{"formula": "Ta2Ru", "sg": "P4/mmm", "xc": "LDA", "N(E) within ~0.2 eV of EF [states/eV per atom]": 0.800}
{"formula": "Cs3TaS2Po2", "sg": "Fmm2", "xc": "HSE06", "ρ_calc [g/cc]": 4.738, "average nearest-neighbor distance ⟨dNN⟩ [Å]": 2.841, "lattice parameter a [Å]": 12.32, "b lattice parameter [Å]": 12.95, "lattice parameter c [Å]": 9.330, "d_avg (S site to first-shell neighbours) [Å]": 2.236}
{"formula": "BaO3", "sg": "Aea2", "case": "at 10 GPa", "xc": "MACE-MPA-0 (machine-learned potential)", "remark": "doubtful: it relaxed to a cell whose proportions differ from the given one's by over 8%; without LO-TO splitting", "highest-frequency Γ mode without LO–TO splitting [cm⁻¹]": 882}
{"formula": "Cu2SbTe", "sg": "P-6m2", "xc": "PBEsol", "resistivity ρ at 300 K [μΩ·cm]": 11.4}
{"formula": "In3Ga3Sb2P4", "sg": "Cm", "case": "-1.6% biaxial strain in the (001) plane", "xc": "PBEsol", "energy relative to the unstrained structure [meV/atom]": 4.651, "mean in-plane stress (negative in compression) [GPa]": -1.887}
{"formula": "InAl4N2P3", "sg": "R3m", "xc": "r2SCAN", "formation enthalpy [eV atom⁻¹]": -0.62}
{"formula": "RaBaSrSe3", "sg": "C2/m", "xc": "HSE06", "volume per atom [Å3/atom]": 35.7}
{"formula": "LaRhSi", "sg": "P4/nmm", "xc": "PBEsol", "elastic stiffness constant C33 [GPa]": 60.52, "elastic stiffness constant C44 [GPa]": 25.25, "Poisson's ratio (Voigt–Reuss–Hill average)": 0.265, "longitudinal sound speed in the polycrystalline material [km/s]": 4.017, "polycrystalline transverse sound velocity [km/s]": 2.272, "ΘD (elastic) [K]": 275.4}
{"formula": "MgSnHg2S4", "sg": "I-42m", "xc": "GLLB-SC", "orientationally averaged effective hole mass (harmonic average) [m0]": 0.804}
{"formula": "Cs2HgGeSe4", "sg": "I-4", "xc": "PET-OMAD-S (machine-learned potential)", "wavenumber of the lowest-lying optical phonon at the Brillouin zone centre (negative if imaginary) [cm⁻¹]": 22.31}
{"formula": "lead(II) telluride", "sg": "P21/m", "case": "at 1.5 GPa", "xc": "r2SCAN", "ρ_calc [g/cc]": 8.239, "average nearest-neighbor distance ⟨dNN⟩ [Å]": 3.231, "⟨d⟩ from the Te site to its 5 NNs [Å]": 3.231, "expt.": "PbTe (Fm-3m) at ambient pressure: density = 8.1 g/cm³"}
{"formula": "NiSi2P3", "sg": "Imm2", "case": "+3% uniaxial strain along [100]", "xc": "MACE-MPA-0 (machine-learned potential)", "wavenumber of the lowest-lying optical phonon at the Brillouin zone centre (negative if imaginary) [cm⁻¹]": 97.92}
{"formula": "BeZn3Se4", "sg": "I-42m", "xc": "GLLB-SC", "theoretical lowest direct bandgap [eV]": 3.095}
{"formula": "cubic aluminium antimonide", "case": "-1% uniaxial strain along [110]", "xc": "r2SCAN", "wavenumber of the lowest-lying optical phonon at the Brillouin zone centre (negative if imaginary) [cm⁻¹]": 316.0, "average lattice thermal conductivity at room temperature [W/mK]": 61.36, "average lattice thermal conductivity of the isotopically pure crystal at room temperature [W/mK]": 64.48, "expt.": "AlSb (F-43m): thermal conductivity = 60 W/(m K) (298 K, undoped)"}
{"formula": "GaAl3P2Bi2", "sg": "R3m", "xc": "r2SCAN", "remark": "without LO-TO splitting", "highest-frequency Γ mode without LO–TO splitting [cm⁻¹]": 426}
{"formula": "Ga2AlAs3", "sg": "I-4m2", "case": "+2% biaxial strain in the (001) plane", "xc": "r2SCAN", "perpendicular strain ε⊥ along the (001) normal [%]": -1.811}
{"formula": "bismuth selenide bromide", "sg": "P63mc", "case": "+2.25% biaxial strain in the (0001) plane", "xc": "r2SCAN+D3(BJ)+SOC", "volume per atom [Å3/atom]": 32.4}
{"formula": "LiVF6", "sg": "C2/m", "xc": "PET-MAD-S 1.6 (machine-learned potential)", "volume per atom [Å3/atom]": 12.9}
{"formula": "CsPSSe2", "sg": "Immm", "xc": "MS1", "electron effective mass [m0]": 1.18}
{"formula": "HfSiC2", "sg": "P63mc", "case": "at 5 GPa", "xc": "PET-MAD-S 1.6 (machine-learned potential)", "average lattice thermal conductivity at room temperature [W/mK]": 39.19, "κ_lat ⊥ c at room temperature [W/mK]": 46.49, "κL along the c axis at room temperature [W/mK]": 24.57, "average lattice thermal conductivity of the isotopically pure crystal at room temperature [W/mK]": 40.43}
{"formula": "MoPt3", "sg": "P63/mmc", "xc": "AM05", "N(E) within ~0.4 eV of EF [states/eV per atom]": 0.825}
{"formula": "LaLiSTe", "sg": "R-3m", "case": "-0.75% biaxial strain in the (10-10) plane", "xc": "HSE06", "volume per atom [Å3/atom]": 27.4}
{"formula": "Zn2La2CuAgP4", "sg": "Cm", "xc": "HSE12", "theoretical band gap [eV]": 0.92}
{"formula": "HfPtNiZn", "sg": "F-43m", "xc": "PBEsol", "volume per atom [Å3/atom]": 14.8}